tetragonal In2SbSe (P4/mmm)
functional: r2SCAN+rVV10
net magnetization: 0.00 μB/atom

BrH phase III
functional: optB86b-vdW
net magnetization: 0.00 μB/atom

monoclinic B5Be6CsNa2O15 (C2)
functional: r²SCAN
net magnetization: 0.00 μB/atom

Cd8Te7S (F-43m)
functional: HSE06
net magnetization: 0.00 μB/atom